We ran r2SCAN on the recoil ejection of O from the surface of bare α-quartz SiO2(0001), closed by siloxane bridges (kick along the outward normal to the O atom, which has 2 O-Si bonds to the surface and is outermost, 1.44 nm² cell at 0 K) and found that its mean length of its O-Si bonds to the surface (before the kick) is 1.61 Å, its pre-recoil Bader charge Q_B of the O that receives the kick is -1.61 e and its mean Bader charge on the bonded Si neighbors before the kick is 3.22 e.